DFT results

Sr₃YCoO₆ [R3̄c, rhombohedral], temperature: 300 K; r2SCAN+U; single-grain lattice thermal conductivity κl (a axis, 100 nm grain): 4.2 W/m-K; κL along b in a single 100 nm grain: 4.2 W/m-K; lattice contribution to the thermal conductivity along c within one grain of size 100 nm: 6.8 W/m-K